Simulation summary

With PBEsol, we obtain for the band of the antisymmetric C-H stretch of CH3 bonded to N (the 3rd highest in wavenumber of 3 such; 2 modes per cell) at the reacting site after the step Ti(NMe2)4 → Ti(NMe2)3* + NMe2* on Ir(111) (clean) (1.0 nm² cell) (remark: the product may have lower forms) an avg. bond length (stretching bonds) of 1.113 angstrom.
Calculations on the band of the O-H stretch of OH bonded to Al and In (one mode per cell) at the reacting site after the step O-H* + AlMe3 → O-AlMe2* + CH4 on amorphous InGaZnO4 with 6.9 OH/nm² (1.2 nm² cell) with PBEsol (remark: one small patch, and a learned potential made the glass; the product may have lower forms) yield an avg. bond length (stretching bonds) of 0.970 angstrom.
With rev-vdW-DF2, we obtain for the band of the Si-O stretch of OH bonded to Si (mixed with the bend of OH bonded to Si; motion of the slab's own bonds; the lower in wavenumber of 2 such; one mode per cell) at the reacting site after the step O-HfCl3* + H2O2 → O-HfCl2(OOH)* + HCl (earlier: HfCl4 binds at O-H and loses Cl as HCl) on α-cristobalite SiO2(101) with 4.9 single silanols per nm² (1.6 nm² cell) (remark: the product may have lower forms) an avg. bond length (stretching bonds) of 1.642 angstrom.
Calculations on the band of the O-H stretch of hydrogen-bonded OH bonded to two Hf (one mode per cell) at the reacting site before the step N-H* + SiMe3(NMe2) → N-SiMe3* + HNMe2 on aminated monoclinic HfO2(001) with 3.8 bridging NH2 and 3.8 bridging OH per square nanometre (1.1 nm² cell) with rev-vdW-DF2 yield an avg. bond length (stretching bonds) of 1.011 angstrom.
With r²SCAN+rVV10, we obtain for the band of the symmetric C-H stretch of CH3 bonded to Si (one mode per cell) at the reacting site after the step SiH3CH3(g) → SiH3* + CH3* (at the two atoms of one dimer (bare Si and bare Si)) on Si (001) (2×1 phase, H-capped elsewhere) (2.4 nm² cell) (remark: the product may have lower forms) an avg. bond length (stretching bonds) of 1.092 angstrom and a longitudinal interatomic force constant (Cartesian IFC) of the bond of 30.5 eV/Å².
With PBEsol, we obtain for the band of the Si-O stretch of O bonded to Si and three Ti (mixed with the symmetric Ti-O stretch of O bonded to Si and three Ti; one mode per cell) at the reacting site after the step O-H* + SiMe3(NMe2) → O-SiMe3* + HNMe2 on TiN(111) surface with a complete O layer in place of the next N layer and H on a third of the O atoms (0.9 nm² cell) (remark: an idealized termination; the product may have lower forms) an avg. bond length (stretching bonds) of 1.733 angstrom.
Calculations on the band of the symmetric C-H stretch of CH3 bonded to Si (one mode per cell) at the reacting site after the step SiMe3(NMe2) → SiMe3* + NMe2* on bare (0001) surface of β-Si3N4 (1.5 nm² cell) with r²SCAN+rVV10 (remark: the product may have lower forms) yield an avg. bond length (stretching bonds) of 1.095 angstrom and a longitudinal interatomic force constant (Cartesian IFC) of the bond of 29.9 eV/Å².
With r²SCAN+rVV10, we obtain for the band of the C-C stretch of CH bonded to two C, Mo and Pt (mixed with the bend of CH bonded to two C and three Mo; the higher in wavenumber of 2 such; one mode per cell) at the reacting site after the step Pt(MeCp)Me3 → Pt(MeCp)Me2* + Me* on Mo(110) (clean) (1.1 nm² cell) (remark: other bonds also changed, which the equation doesn't show; the product may have lower forms) an avg. bond length (stretching bonds) of 1.535 angstrom, a longitudinal interatomic force constant (Cartesian IFC) of the bond of 11.7 eV/Å² and a portion of the band attributable to the stated motion of 35 %.
Calculations on the band of the Si-O stretch of O bonded to Al and Si (mixed with the Al-O stretch of O bonded to Al and Si; one mode per cell) at the reacting site after the step O-H* + SiMe3(NMe2) → O-SiMe3* + HNMe2 on AlN(10-10), with one OH on each top Al and one H on each top N (0.9 nm² cell) with PBEsol (remark: the product may have lower forms) yield an avg. bond length (stretching bonds) of 1.654 angstrom.
With PBEsol, we obtain for the band of the antisymmetric Si-N stretch of NH bonded to two Si (mixed with the Si-N stretch of NH2 bonded to Si; 3 modes per cell) on amorphous Si2N2O with 1.7 NH2/nm², 3.4 OH/nm² and 3.4 NH/nm² (1.2 nm² cell) (remark: one small patch, and a learned potential made the glass) an avg. bond length (stretching bonds) of 1.724 angstrom.
With PBEsol, we obtain for the band of the Ru-C stretch of C bonded to O and Ru (2 modes per cell) at the reacting site after the step W(CO)5* → W(CO)4* + CO* (earlier: W(CO)6 dissociates at its bond to CO) on Ru(0001) (clean) (1.0 nm² cell) (remark: the product may have lower forms) an avg. bond length (stretching bonds) of 1.884 angstrom.
With r²SCAN+rVV10, we obtain for the band of the antisymmetric N-C stretch of CH3 bonded to N (mixed with the rock of CH3 bonded to N; the higher in wavenumber of 2 such; one mode per cell) at the reacting site after the step SiMe3(NMe2) → SiMe3* + NMe2* on Cu(111) (clean) (0.9 nm² cell) (remark: the product may have lower forms) an avg. bond length (stretching bonds) of 1.465 angstrom, a longitudinal interatomic force constant (Cartesian IFC) of the bond of 18.3 eV/Å² and a portion of the band attributable to the stated motion of 53 %.